First-principles data

We ran PET-OMat-S (machine-learned potential) on AuNi2Hf2 in P4/mbm and found that its isotropic shear modulus μ (Hill approximation) is 63.04 GPa, its Hill-averaged Young's modulus is 167.4 GPa, its elastic stiffness coefficient c11 is 240.4 GPa, its elastic stiffness coefficient c12 is 113.7 GPa, its elastic stiffness coefficient c13 is 136.3 GPa and its elastic stiffness coefficient c33 is 203.0 GPa.
When Pd2AsTe in P21/c is calculated with DFT-PBEsol, the heat of formation is -0.36 eV/atom.
We ran DFT-r2SCAN on the point defect Cu_{Au} (q = 0) in Zn4Cu3Au in P4/mmm (vs. pure elements, 32 atoms/cell) and found that its formation energy is 0.34 eV.
When the (101) surface of Sc3Ir2Zn in P4/mmm (12.1 Å film) is calculated with HSE12, the calculated bandgap is 0.00 eV.
When the point defect Vac_{Pd} (q = 0) (11-fold site) in Pd6SrSi4 in P-6m2 (vs. pure elements, 33 atoms/cell) is calculated with DFT-r2SCAN, the formation energy is 2.03 eV.
We ran DFT-r2SCAN on a two-dimensional structure of VZr2Se6 and found that its electronic density of states near the Fermi level (within about 0.4 eV) is 0.325 states/eV per atom, its spin polarisation near the Fermi level is 78.08 % and its highest spin magnetic moment among all atomic sites is 1.319 μ_B.
We ran r2SCAN+rVV10 on MoNbSe3Te in Pmn21 and found that its calculated bandgap is 0.00 eV.
When the (010) surface of BaAg2Te2 in Pnma (4.6 Å film) is calculated with HISS, the IP is 5.20 eV.